DFT results

Calculations on a Zn atom (bonded to 4 O; 2.43 Å from the defect) at interstitial H (charge -1; as a hydroxyl; nearest metals Zn at 2.4 Å, Zn at 2.4 Å, Zn at 2.5 Å, Zn at 2.5 Å and Ga at 2.6 Å) in amorphous InGaZnO4 of low density (4.75 g/cm³) with HSE06 on r²SCAN geometries (remark: such values missed their lab check; a learned potential made the glass; it may ionize in a larger cell; metals trap two of the electrons, and in HSE06 such forms are almost never as stable as charge +1) yield a ⁶⁷Zn C_Q of -21.2 MHz.